First-principles data

(100) Al5NP3As surface (Imm2), 3.8 Å thick layer / GGA-PBEsol / ionization potential 5.28 eV